| crystal | space group | system | method | remark | result |
|---|---|---|---|---|---|
| zinc-blende Si0.5Ge0.5 | - | (Ga_Si + H_i) complex, ordered phase of the alloy, minimum-energy defect configuration at each q | DD-r2SCAN | not checked against measurements | V_rel (q = 0) 12.4 Å3; min. slope of formation energy vs. (001) biaxial tensile strain across orientational variants of the defect, charge 0 -88 meV/%; largest (most positive or least negative) strain derivative of the formation energy among defect orientations, (001) biaxial tension, q = 0 -86 meV/%; strain sensitivity of the defect formation energy under [110] uniaxial tensile stress, signed minimum over orientations (q = 0) -53 meV/%; strain derivative of the defect formation energy for uniaxial stress along [110] (tensile strain positive), charge state 0, maximum over defect orientations -32 meV/% |
| cubic nickel monoaluminide | No. 221 | vacancy-mediated migration of Mo, Al sublattice, paired with V_Al, rich limits at the elemental references or the onset of spontaneous vacancy formation, other compounds not considered | optB86b-vdW on r2SCAN geometries | the same calculation in r2SCAN missed its lab check; diffusion in real samples may be far faster | activation energy of diffusion with equilibrium vacancies, Ni-rich 2.65 eV; activation energy of diffusion with equilibrium vacancies, Al-rich 3.72 eV |